First-principles data

With DFT (PBEsol), we obtain for rhombohedral Hf2 N6 Nb3 Ta1 (R32, #155) a bulk modulus B of 320 GPa.

With rVV10, we obtain for triclinic Br4 Ga1 Hg1 (P$\bar{1}$, #2) (at a pressure of 6 GPa) (remark: without LO-TO splitting) a highest optical phonon frequency at Γ of 290 cm⁻¹.

With hybrid DFT (HSE06), we obtain for tetragonal Be1 Ca3 N2 O1 (P4/mmm, #123) (remark: doubtful: it includes the strain energy of another functional's geometry) a formation energy of -1.54 eV per atom.

With DFT (r2SCAN), we obtain for RbTaSI2Cl2 (C2) a formation energy of -1.41 eV per atom.

With DFT (PBEsol), we obtain for MgInBr2Cl (P4/mmm) (+3% uniaxial strain along [110]) a volume of 27.2 Å³/atom.

Calculations on orthorhombic N4 Nb2 V1 Zr1 (Pmm2, #25) with DFT (PBEsol) (remark: without LO-TO splitting) yield a highest optical phonon frequency at Γ of 694 cm⁻¹.

Calculations on cubic Bi3 Fe1 O1 (Pm$\bar{3}$m, #221) (using the Bi$_{3}$GaO cell parameters) with DFT-LDA yield a near-Fermi-level density of states (DOS, window half-width ≈ 0.2 eV) of 1.583 states/eV per atom, a spin polarization near E$_{F}$ of -58.52 % and a largest atomic spin magnetic moment of 2.865 Bohr magnetons.

Calculations on tetragonal Al1 Pd2 Rh1 (P4/mmm, #123) with hybrid DFT (HSE06) yield a theoretical band gap E$_{g}$ of 0.00 eV.